{"compound": "4H-SiC", "space_group": "P63mc", "system": "B on C's site next to Mg on Si's site, 4H polytype, charge 0, spin 1/2, on the hexagonal site of Si and the quasi-cubic site of C, about C1 symmetry, nucleus: Si with 4 C at 1.86 to 1.89 Å, 1.86 Å from the atom with the most spin, the lower in isotropic coupling's size of 2 such", "method": "DD-PBE0 on HSE06 geometries", "remark": "this charge is never the stable one", "spin density integrated over the atom's Voronoi cell [electrons]": 0.003}
{"compound": "m-HfO2", "system": "complex formed by a fluorine dopant on an oxygen site and a titanium dopant on a hafnium site, charge 0, spin 1/2, on the O site with 3 Hf at a mean 2.08 Å, about C1 symmetry, nucleus: Hf with 7 O at 2.05 to 2.26 Å, 3.57 Å from the atom with the most spin", "method": "PBEsol on HSE06 geometries", "spin density integrated over the atom's Voronoi cell [electrons]": 0.004}